Computed values

CaMnF6 (C2/m), (010) surface, 14.3 Å film by TM => valence band maximum below the vacuum level 7.4 eV
Ta2Pd4Ag3 (C2/m) by PET-OMAD-S (machine-learned potential) => E_form -0.2 eV/atom
gallium tantalate (I41md) by DFT (PBEsol) => harmonic average of the effective mass of holes over crystal directions 1.949 m₀, isotropic shear modulus μ (Hill approximation) 100.5 GPa, VRH Young's modulus 261.9 GPa, stiffness matrix element C11 431.8 GPa, stiffness matrix element C12 48.31 GPa
Sr6RhGa2 (P-62m) by r2SCAN+SOC (remark: doubtful: it includes the strain energy of another functional's geometry) => E_form -0.3 eV/atom
MnPdAl2 (P4/mmm), neutral Mn-on-Pd antisite, 32-atom cell, from the pure elements by vdW-DF-cx (remark: doubtful: it includes the strain energy of another functional's geometry) => energy of formation 1.8 eV
Hf4CN3(1 1 0) slab (P4/mmm), 9.1 Å thick by DFT (r2SCAN) => specific surface energy 1.7 J/m²
Ga5As4Sb (I-4), zinc-for-gallium substitution (next to 4 As), substitution level 1/20 by DFT-LDA (remark: doubtful: it includes the strain energy of another functional's geometry) => substitution energy E_sub 0.5 eV
YAu2Al4Si (P4/nmm) by r2SCAN+SOC => N(E) within ~0.4 eV of EF 0.205 states/eV per atom
Nb3Pd (Cmmm), (010) surface, 4.4 Å film by HSE12s => N(E) within ~0.2 eV of EF 0.658 states/eV per atom
Y3PdZn2 (P4/mmm), (110) surface, 9.9 Å film by DFT (PBEsol) => specific surface energy 1.2 J/m²
CaPtGe (P21/c) by DFT (PBEsol) (remark: without LO-TO splitting) => highest-frequency Γ mode without LO–TO splitting 262 1/cm
ScHfIrCu(1 1 0) slab (F-43m), 4.5 Å thick by DFT (PBEsol) => specific surface energy 1.6 J/m²
Ni2Fe2Pd3 (Cm) by DFT (r2SCAN) => magnetic moment 1.2 Bohr magnetons per atom
ScSe2, (001)-oriented film, ~10 Å thick by HSEsol => computed electronic band gap 1.7 eV
Cd4ZnS5 (Imm2) by DFT (r2SCAN) => computed electronic band gap 1.7 eV
NbVB(1 0 0) slab (I4/mmm), 9.9 Å thick by DFT (r2SCAN) => work function 4.0 eV